According to PET-MAD-S 1.6+D3(BJ) (machine-learned potential), tetragonal NaLaZr2O6 (I-42m, tetragonal) ((001) in-plane biaxial strain of +2%) has a cell volume per atom of 13.8 Å³ per atom.
According to PW91, hexagonal CdSe ((0001) in-plane biaxial strain of -0.8%) has an E_strained − E_unstrained of 0.737 meV per atom and an average in-plane stress (tensile positive) of -0.595 GPa.